Simulation summary

Neutral H in an interstitial position in monoclinic Hf₄TaSe₁₀ in C2/m (30-atom supercell, elemental reference states) was studied in MACE-MPA-0 (machine-learned potential) (remark: doubtful: it includes the strain energy of another functional's geometry), where its energy of formation equals 0.83 eV.

A substitutional La impurity at the Hf site (15-fold site) in trigonal Hf₅Si₃ in P-31m (1-in-30 replacement) was studied in rev-vdW-DF2, where its electronic DOS in a window of about ±0.4 eV centered on the Fermi energy equals 0.485 states/eV per atom.

Within DFT (PBEsol), orthorhombic Fe₄Si₇Ge in Imm2 is found to have a B0 of 148 GPa.

Within r2SCAN meta-GGA, VAl2B2O7 in R32 is found to have a length of lattice vector a of 4.667 Å and a lattice parameter c of 22.87 Å.

hexagonal Sc₁₂Ir₂Te₃Se in P-6 was studied in PET-OMAD-S (machine-learned potential), where its heat of formation equals -0.90 eV atom⁻¹.

rhombohedral Y₄Rh₂Au (10-11) in R-3m (4.1 Å thick film) was studied in r²SCAN+SOC (remark: doubtful: it includes the strain energy of another functional's geometry), where its surface energy per unit area equals 1.10 J/m^2.

Within r2SCAN meta-GGA, a substitutional Li impurity at the Ti site in cubic Laves phase TiCr₂ (1-in-8 replacement) is found to have a length of lattice vector a of 6.813 Å, a ⟨d⟩ from the doped site to its 16 NNs of 2.858 Å and a volumetric strain based on volume per atom of -0.462 %.

Within evGW0@r²SCAN, orthorhombic Cs₂P₃ in Fmmm is found to have a calculated bandgap energy of 2.19 eV.

Within r2SCAN meta-GGA, a (110)-cut slab of Sr₂PdAg (around 13 angstroms thick, outermost silver swapped out for gold) is found to have a calculated bandgap energy of 0.00 eV.

A substitutional Au impurity at the Pt site in orthorhombic NbPt₂ in Immm (1-in-18 replacement) was studied in r2SCAN meta-GGA, where its length of lattice vector a equals 2.811 Å, its unit-cell edge length b equals 3.981 Å, its lattice parameter c equals 8.517 Å, its ⟨d⟩ from the doped site to its 12 NNs equals 2.843 Å and its volumetric strain based on volume per atom equals 0.440 %.

Al substituting for Zn (site 1 of 2) in Ca2Zn3 in Immm (4.76% Al) was studied in HSE06 hybrid DFT, where its electronic DOS in a window of about ±0.4 eV centered on the Fermi energy equals 0.449 states/eV per atom.

La2PdGe2 in C2/m was studied in DFT (PBEsol) (remark: without LO-TO splitting), where its highest Γ-point phonon frequency equals 239 cm^-1.

trigonal CaAlSiH (11-20) in P3m1 (4.1 Å thick film) was studied in HSE12, where its ionization potential equals 4.24 eV.

A neutral vacancy on the Ti sublattice in hexagonal Ti₃Ta₂Ge₃ in P6₃/mcm (simulation box of 32 atoms) was studied in r2SCAN meta-GGA, where its mean radial shift ⟨Δr⟩ of the defect's first neighbours (negative if inward) equals -0.090 Å and its maximum host-atom displacement Δr_max equals 0.150 Å.

hexagonal YCuPb (10-10) in P6₃mc (11.8 Å thick film) was studied in r2SCAN meta-GGA, where its electronic DOS in a window of about ±0.2 eV centered on the Fermi energy equals 0.446 states/eV per atom.

Within r2SCAN meta-GGA, a substitutional Pt impurity at the In site in chalcopyrite copper indium telluride (1-in-8 replacement) is found to have a length of lattice vector a of 6.220 Å, a lattice parameter c of 12.26 Å, a ⟨d⟩ from the doped site to its 4 NNs of 2.619 Å and a volumetric strain based on volume per atom of -2.227 %.